{"compound": "bare W(110) surface relative to amorphous SiO2 with 4.1 OH nm⁻²", "system": "initial uptake of trimethylaluminium with no inhibitor, P_prec = 10 Pa", "method": "transition-state theory on optB88-vdW//r2SCAN+rVV10 (no better than guessing on published processes)", "remark": "r2SCAN+rVV10 missed its lab check on sticking probabilities; first steps on ideal surfaces, not a film's selectivity; one patch of a glass that a learned potential made; the slab has a lower form; this approach missed its lab check on selectivity; uptake on W(110) may be too high", "log10 of the relative uptake rate on W(110) versus SiO2 at 150 °C": 0.0, "log10 of the relative uptake rate on W(110) versus SiO2 at 250 °C": 0.0, "log10 of the relative uptake rate on W(110) versus SiO2 at 350 °C": 0.0}
{"compound": "gas-phase ion-pair formation e⁻ + Hacnac → CH3NHC(CH)CH3⁺ (rearranged) + CH3CO⁻ + e⁻", "system": "parent molecule: 4-methylamino-3-penten-2-one", "method": "ωB97M-V//ωB97X-D3(BJ)", "remark": "not checked against measurements", "thermochemical threshold Eth(0 K) [eV]": 8.79}
{"compound": "the aqueous cleavage of the Si-H bond of SiH2(GeH3)-H (a cluster model of SiGe) by water", "system": "3 further explicit waters, in pure water, direct path with no adduct", "method": "ωB97M-V/C-PCM//B3LYP-D4", "remark": "this method missed its lab check", "complexation free energy at 25 °C (reactant complex minus separated reactants) [kJ mol⁻¹]": 32.6, "G(TS) − ΣG(isolated reactants) at 25 °C for Si–O formation and Si–H scission with transfer of 4 H [kJ mol⁻¹]": 138.1, "Gibbs energy ΔG of the post-reactive complex relative to the reactants at infinite separation (25 °C) [kJ mol⁻¹]": -32.5}
{"compound": "adsorbed TaF5 on β-Si3N4(0001) with surface densities of 6.0 nm⁻² NH2 and 6.0 nm⁻² NH", "system": "associative (non-dissociative) adsorption at 0.67 nm⁻²", "method": "ωB97M-V//r2SCAN+rVV10", "remark": "not checked against measurements; counts from the monomer, though the vapour can be largely dimers", "adsorption energy E_ads (negative = exothermic) [eV]": -1.91}
{"compound": "amorphous HfO2 with 6.7 OH/nm²", "system": "reaction O-H* + HfCl4 → O-HfCl3* + HCl at a full inhibitor layer of 3-hexyne (bound by hexyne + H* → C6H11*; 2.5 per nm²), surface cell area 1.19 nm², p = 10 Pa", "method": "transition-state theory on HSE06-D3(BJ)//r2SCAN+rVV10", "remark": "not checked against measurements; includes a rearrangement of the surface; one patch of a glass that a learned potential made; with estimated vibrations", "Arrhenius activation energy of the reaction from the adsorbed state at 250 °C [eV]": 1.18, "log10(k/s⁻¹) from the adsorbed state at 250 °C": 1.8, "log10 of the reverse rate constant in s⁻¹ at 250 °C": 10.6, "log10 of the reaction probability per impingement at T = 250 °C": -0.7}
{"compound": "V_O near the orthorhombic Hf0.5Zr0.5O2(100)/amorphous SiO2 interface", "system": "distance from interface 2 into o-Hf0.5Zr0.5O2: 3.0 Å, site bonded to 2 hafnium and 1 zirconium atoms", "method": "hybrid DFT (HSE06)", "remark": "one site in one model; not converged with the cell's size; this method missed its lab check", "vertical level above valence band of orthorhombic Hf0.5Zr0.5O2 (charge +1 to 0) [eV]": 5.49, "Franck-Condon relaxation energy in charge state 0 after the vertical transition from +1 [eV]": 0.90, "vertical level above valence band of orthorhombic Hf0.5Zr0.5O2 (charge 0 to +1) [eV]": 3.43, "Franck-Condon relaxation energy in charge state +1 after the vertical transition from 0 [eV]": 1.15, "configuration coordinate displacement ΔQ for the +1/0 transition [amu^½ Å]": 4.0}
{"compound": "interstitial oxygen in amorphous indium gallium zinc oxide (In:Ga:Zn = 1:3:6)", "system": "at a site where it rests at charge 0 as a peroxide ion, with O bonded to Ga at 1.92 Å, Zn at 2.23 Å, and O bonded to Ga at 1.92 Å, Ga at 1.94 Å, Fermi level at the conduction band minimum, against ½O2", "method": "DFT (r2SCAN)", "remark": "a learned potential made the glass; not checked against measurements, and a related check on crystals missed; a single hole may be bound too weakly; one site in one model; a lower form of another sort isn't counted", "energy required to form the defect in charge state -1 [eV]": 0.30}
{"compound": "Lu/Ta co-doped tetragonal Hf0.5Zr0.5O2 (P42/nmc) with 3.12% Lu and 3.12% Ta on the cation sites", "system": "fully relaxed Hf15Zr15LuTaO64 supercell, one special quasi-random structure", "method": "DFT (r2SCAN)", "remark": "not checked against measurements", "average high-frequency dielectric constant ε∞": 4.90}
{"compound": "amorphous SiO2 with 4.1 × 10¹⁴ F atoms/cm²", "system": "etch step (*O)2SiF2 + HF(g) + NH3(g) → (*O)SiF3 + *OH + NH3(g) (HF breaking the Si-O back bond, with NH3 as the proton's relay), central Si with r(Si–F) = 1.56, 1.58 Å and r(Si–O) = 1.60, 1.61 Å before reaction, scissile bond 1.61 Å, A_cell = 1.45 nm²", "method": "RPBE//r2SCAN+rVV10", "remark": "not checked against measurements; a lower adsorbed state, with the proton already passed, may exist; one patch of a glass that a learned potential made; one site of one small amorphous model; the surface is metastable, as it has a lower form", "co-adsorption energy of the two reactant molecules (negative if bound) [eV]": -0.23}
{"compound": "2H-MoS2", "system": "B substitutional on Mo", "method": "DD-RSH-CAM", "remark": "this method missed its lab check", "highest thermodynamically stable charge state [e]": 0.00, "minimum stable charge state [e]": -2}
{"compound": "the reaction CH3CH2CHC* → CH3CHCHC* + H* on Al/Sc-terminated Al3Sc(111)", "method": "rev-vdW-DF2", "transition-state C–H bond length for the bond being broken [Å]": 1.60, "imaginary frequency of the transition state (magnitude, rigid slab) [1/cm]": 867, "Q_ads^TS (Bader, net) [e]": -2.19, "ΔZPE‡ (forward) [eV]": -0.16}
{"compound": "the gas-phase dissociation IrClBr → IrBr + Cl", "method": "B2GP-PLYP-D3(BJ)//ωB97X-D3(BJ)", "remark": "not checked against measurements", "dissociation energy at 0 K [eV]": 3.86}